Simulation summary

Calculations on gaseous Ir(N(CH3)2)Cl2 with r²SCAN-D4//ωB97X-D3(BJ) (remark: strong spin-orbit coupling is left out) yield a singlet–triplet gap (E$_T$ − E$_S$) of 20.9 kJ/mol.